First-principles data

Sc4GeSe3 [Cmmm]; r2SCAN; elastic stiffness constant C11: 152 GPa; elastic stiffness constant C12: 29.7 GPa; elastic stiffness constant C13: 68.7 GPa; elastic stiffness constant C22: 188 GPa; elastic stiffness constant C23: 30.7 GPa; elastic stiffness constant C33: 154 GPa
La2NiCuZn4 [Amm2]; r2SCAN; elastic stiffness constant C44: 23.7 GPa; elastic stiffness constant C55: 27.0 GPa; elastic stiffness constant C66: 59.0 GPa